DFT results

LaAlTe₂ (Pm, monoclinic), -1.2% strain applied along the [001] axis by r2SCAN meta-GGA -> lowest optical phonon at the zone centre (negative if imaginary) 76.85 cm⁻¹
Y₆BiO₁₂ (R3̄, rhombohedral), -0.8% strain applied along the [0001] axis by r2SCAN meta-GGA -> lowest optical phonon at the zone centre (negative if imaginary) 126.5 cm⁻¹
Na₂BeGeSe₃S (P1, triclinic), (001) plane strained biaxially by -0.75% by DFT (PBEsol) -> lowest optical phonon at the zone centre (negative if imaginary) 61.61 cm⁻¹, mean electronic relative permittivity 5.828, long-wavelength refractive index (mean over directions) 2.414
YNiB2 (Amm2), +2.25% uniaxial strain along [100] by CHGNet 0.3.0 (machine-learned potential) -> lowest optical phonon at the zone centre (negative if imaginary) 97.91 cm⁻¹
MnP-type nickel monosilicide, (100) plane strained biaxially by +2% by DFT (PBEsol) -> lowest optical phonon at the zone centre (negative if imaginary) 145.1 cm⁻¹
Mg2TiTaN4 (P2/m) by SevenNet-0 (machine-learned potential) -> lowest optical phonon at the zone centre (negative if imaginary) 84.28 cm⁻¹
Ta₃NbCo₄Ge₄ (P4̄3m, cubic), +1% strain applied along the [110] axis by MACE-MPA-0+D3(BJ) (machine-learned potential) -> lowest optical phonon at the zone centre (negative if imaginary) 101.0 cm⁻¹
K3TeO4Cl (P-43m) by DFT (PBEsol) -> lowest optical phonon at the zone centre (negative if imaginary) 74.94 cm⁻¹, mean electronic relative permittivity 2.538, long-wavelength refractive index (mean over directions) 1.593, birefringence (extraordinary less ordinary index) 0.000